Simulation summary

t-Hf0.5Zr0.5O2 (112) slab in vacuum (P42/nmc, 8 cation layers), indexed using lattice parameters 3.6, 3.6 and 5.2 Å, alternating planes of hafnium and zirconium, uptake of 1 HCl per 37 Å² cell on each face by r²SCAN+rVV10 (remark: not checked against measurements; it may have no barrier to the lower form; only metastable) → tensile surface stress along the 5.06 Å in-plane lattice vector (compression negative) -1.56 N/m, surface stress perpendicular to the 5.06 Å cell edge (tensile positive) 2.16 N/m, absolute shear surface stress along the 5.06 Å lattice vector 0.64 N/m